Q: What does HSE06 at r²SCAN's lattice give for a pair made of the H interstitial and a substitutional F impurity at the N site (H$_\text{i}$–F$_\text{N}$) in wurtzite gallium nitride (No. 186) (charge +1, C1 symmetry, local vibrational mode: the highest of 4)?
A: The ω$_{harm}$ (72-site cell, 1 k-point) is 1859 cm^-1.

Q: What does r²SCAN+rVV10//rev-vdW-DF2 give for the elementary step BHOC(CH$_{3}$)(CHC(CH$_{3}$)(O))(ads) → acac(ads) + BH(ads) on the Co(0001) surface (acac: acetylacetonate) (remark: the same calculation in rev-vdW-DF2 missed its lab check)?
A: The reaction barrier measured from the adsorbed reactant is 1.11 eV.

Q: What does DFT-r2SCAN give for O vacancy with added H near the amorphous HfO$_{2}$/amorphous InGaZnO$_{4}$ interface (distance from interface 1 into the amorphous HfO$_{2}$: 1.9 Å) (remark: one site in one model; includes a wider rearrangement of the stack; a lower structure may be missing; the passivant doesn't stay bonded at the defect; binding against interstitial H probably comes from the glass's unlike sites, not an attraction; not checked against measurements)?
A: The binding energy relative to interstitial H 5.6 Å into amorphous HfO$_{2}$, bound positive, midgap Fermi level of amorphous InGaZnO$_{4}$ is 0.86 eV.

Q: What does DFT-PBEsol give for MnP-type WP (Pnma) (r2SCAN structure, axes b < a < c)?
A: The product of bulk resistivity and electron mean free path for current along a, with constant mean free path is 12.6 ×10⁻¹⁶ Ω m², the product of bulk resistivity and electron mean free path for current along b, with constant mean free path is 15.4 ×10⁻¹⁶ Ω m², the ρ₀λ product along c (constant mean free path approximation) is 26.4 ×10⁻¹⁶ Ω m² and the resistivity × mean free path (constant MFP, based on direction-averaged conductivity) is 16.4 ×10⁻¹⁶ Ω m².

Q: What does DFT-r2SCAN give for a pair made of a substitutional C impurity at the S site and a substitutional C impurity at the S site (C$_\text{S}$–C$_\text{S}$) in tungstenite (tungsten disulfide) (No. 194) (2H polytype, experimental lattice constants, charge state -2) (remark: such values missed their lab check, which had only other elements)?
A: The W 4f binding-energy shift from the defect-free crystal in the initial-state approximation (average of 3 atoms 1.8 Å from the defect center) is -1.42 eV and the S 2p binding-energy shift from the defect-free crystal in the initial-state approximation (average of 11 atoms 3.5 Å from the defect center) is -1.01 eV.

Task: estimate the DFT-r2SCAN result for substitutional Sn on the Ta site in amorphous Ru$_{37}$Ta$_{37}$N$_{26}$ (average over sites) (remark: not checked against measurements; a learned potential made the glass; some hops differ from the host atom's; only 1 site gave a value; sites were chosen for an easy hop of the host's atom).
Answer: dopant–vacancy pair binding energy, adjacent Ta vacancy, positive if attractive 0.21 eV and activation energy of the vacancy hop relative to that of Ta itself (difference in barriers minus vacancy binding) -0.80 eV

Task: estimate the DFT-HSE06 result for the C interstitial (C$_\text{i}$) in β-silicon nitride (charge -1, spin 1/2, about Cs symmetry, nucleus: N with 3 Si at 1.73 to 1.74 Å, 3.47 Å from the atom with the most spin, mean of 2 alike).
Answer: l = 1 component of the spin population in the atom's PAW sphere 0.003 electrons

Q: What does optB88-vdW//rev-vdW-DF2 give for SiH$_{2}$F adsorbed on Ni-terminated δ-Ni$_{2}$Si(100) (axes b < a < c) (remark: the same calculation in rev-vdW-DF2 missed its lab check)?
A: The ΔE$_{f}$ (vs. HF(g), SiH$_{4}$(g), H$_{2}$(g)) is -2.82 eV.